Computed values

At the r2SCAN with spin–orbit coupling level, TlVO9S2 (#19) shows a valence spin splitting of 0.00 meV and a conduction spin splitting of 0.00 meV.